Computed values

crystal, space group, functional, result
Sn₂SiF₈, C2/m, r2SCAN+rVV10, F 2p electron count per atom (filled states) 5.6; occupied F 2p band center relative to the valence band maximum -4.09 eV
GdBi₃Cr₄O₁₂, Pm, r2SCAN+U, Bi 6p electron count per atom (filled states) 1.3; occupied Bi 6p band center relative to the valence band maximum -4.62 eV; Cr 3d electron count per atom (filled states) 4.1; occupied Cr 3d band center relative to the valence band maximum -2.54 eV; O 2p electron count per atom (filled states) 5.0; occupied O 2p band center relative to the valence band maximum -3.52 eV